First-principles data

* In5GaAs3Sb3 (space group Pmm2): DFT-r2SCAN a 4.424 Å, lattice parameter b 4.436 Å, c-axis length 18.80 Å, density 5.552 g/cm3, average nearest-neighbour interatomic distance 2.684 Å
* ordered Ga0.6Al0.4P0.2Sb0.8 (space group R3m, #160), -3.6% uniaxial strain along [11-20], other dimensions held: DFT-r2SCAN average nearest-neighbour interatomic distance 2.535 Å, shortest Al–X distance (X in the first shell) 2.597 Å, distance from Al to its farthest first-shell neighbor 2.654 Å
* HfNiSi3 (hafnium nickel silicide) (space group Cmmm, #65): DFT-PBEsol formation energy -0.62 eV/atom
* Au3Cu7 (space group C2/m), +2.4% uniaxial strain along [100], other dimensions held: EAM (force field) strain energy Es 6.186 meV atom⁻¹, uniaxial stress (tension positive) 6.026 GPa
* carbon ditelluride (CTe2) (space group Cmce, #64): r2SCAN+D3(BJ) theoretical Eg^dir 1.028 eV
* LiIn3P2Te2 (space group P-4m2): DFT-r2SCAN theoretical Eg^dir 1.128 eV
* SrZnGa2 (space group Cmcm): MACE-MPA-0 (machine-learned potential) formation energy -0.35 eV/atom
* ZrPd2Si3 (zirconium palladium silicide) (space group I4/mmm, #139), on the lattice of ZrNi2Si3: optPBE-vdW mean density of states in a window of roughly ±0.4 eV centred on EF 0.316 states/eV per atom